First-principles data

r2SCAN+rVV10 run on AlAsSe4 in C2/c finished: nearest neighbours (As–Se) = 2.33 Å, nearest neighbours (Al–Se) = 2.40 Å
r2SCAN+U run on Ca3Cu2V3O12 in I41/acd finished: nearest neighbours (V–O) = 1.71 Å, nearest neighbours (Cu–O) = 2.06 Å, nearest neighbours (Ca–O) = 2.40 Å
r2SCAN+rVV10 run on NpCeRb2S4 in P2/m finished: nearest neighbours (Np–S) = 2.84 Å, nearest neighbours (Ce–S) = 2.87 Å, nearest neighbours (Rb–S) = 3.33 Å
r2SCAN+rVV10 run on ScN2H5F2 in P21/c finished: nearest neighbours (N–H) = 1.02 Å, nearest neighbours (H–F) = 1.94 Å, nearest neighbours (Sc–F) = 1.96 Å